Calculated properties

[a mean-field microkinetic model on RPBE//rev-vdW-DF2 (worse than guessing on published processes)] MoSi₂ film grown by thermal ALD from sequential MoF₆ and SiH₃CH₃ exposures, in that order, on Si-terminated tetragonal-phase MoSi₂(112), doses: 10 Pa for 2 s then 100 Pa for 10 s, with 5 s purges (remark: this model missed its lab check; some by-products' volatility is assumed; saturation is unsure, as dense layers rebuild the surface; no growth of MoSi2; that may be false, as this functional puts deposition too far uphill): net Mo growth per cycle at 200 °C = 0.00 atoms/nm², net Si growth per cycle at 200 °C = 0.00 atoms/nm², net Mo growth per cycle at 300 °C = 0.00 atoms/nm², net Si growth per cycle at 300 °C = -0.079 atoms/nm²
[a mean-field microkinetic model on r²SCAN+rVV10//rev-vdW-DF2 (worse than guessing on published processes)] thermal ALD of Mo on Mo(111) from MoCl4, then Si2H6, doses: 10 Pa for 2 s then 100 Pa for 10 s, with 5 s purges (remark: this model missed its lab check; some by-products' volatility is assumed; self-limited growth, with solid MoSi2 favoured): net Mo growth per cycle at 300 °C = 1.6 atoms/nm²